Computed values

[PBEsol+D3] Zn2PBr, two-dimensional (2D) nanosheet, -0.75% uniaxial strain along a shortest lattice vector (remark: doubtful): ionization energy = 4.32 eV
[DFT (PBEsol)] ZrSSe, two-dimensional (2D) nanosheet, on the lattice of PtSSe: E_vac − E_CBM = 5.28 eV
[DFT (PBEsol)] thallium metaphosphate (P-421c, tetragonal), -0.5% uniaxial strain along [001]: V/N = 15.9 Å³ per atom
[DFT (PBE)] In5GaTe4Se2, two-dimensional (2D) nanosheet, +2% biaxial strain in its plane: ionization energy = 5.43 eV
[PBE+D3(BJ)] WMoS2Se2 (Pm, monoclinic), +4.5% uniaxial strain along [100]: a-axis length = 5.827 Å, unit cell dimension b = 3.193 Å, cell length c = 6.399 Å, density ρ = 7.324 g cm⁻³, ⟨dNN⟩ = 2.449 Å, minimum distance from W to its nearest neighbors = 2.410 Å
[DFT (PBEsol)] Pb2SSe, sheet, +0.75% biaxial strain in its plane (remark: doubtful): ionization energy = 4.50 eV
[DFT (PBEsol)] tungsten molybdenum telluride (WMoTe4), two-dimensional (2D) nanosheet: calculated Eg^dir = 1.074 eV
[MACE-MPA-0 (machine-learned potential)] lead magnesium zinc nitride (PbMgZnN2) (P2/c, monoclinic): formation energy = 0.02 eV atom⁻¹
[GFN1-xTB (tight binding)] Sn3Ge7 (R3m): lowest ω_opt(Γ) (< 0 if imaginary) = 27.86 1/cm
[DFT (PBE)] Na2BiSbO6 (R3, rhombohedral), +1% biaxial strain in the (0001) plane: V/N = 14.6 Å³ per atom
[PET-OMat-S (machine-learned potential)] MgGeO3 (R-3), on the lattice of MgTiO3: bulk modulus = 132 GPa [expt.: unstrained MgGeO3 (ilmenite, R-3): bulk modulus = 195 GPa (powder, isothermal, diamond anvil cell XRD)]
[EAM (force field)] Ni-Cu-Al compound NiCu2Al (R-3m, rhombohedral): V/N = 12.8 Å³ per atom
[r2SCAN+D3(BJ)] Sb4S3Se3 (P21/m, monoclinic), +1% biaxial strain in the (001) plane: harmonic mean of the directional hole effective masses = 0.904 m0, elastic strain energy = 1.139 meV/atom, avg. in-plane stress (+ = tension) = 0.734 GPa
[PBEsol+D3(BJ)] MgHg3Ge2Se8 (C2, monoclinic): harmonic mean of the directional hole effective masses = 0.144 m0
[rev-vdW-DF2] CuGe2Zn3O6 (P4mm, tetragonal), at 6 GPa (remark: doubtful): DOS within ~0.4 eV of EF = 0.152 states/eV per atom
[optB88-vdW] HfSSe (P3m1, trigonal), -2.4% biaxial strain in the (0001) plane: calculated band gap = 0.33 eV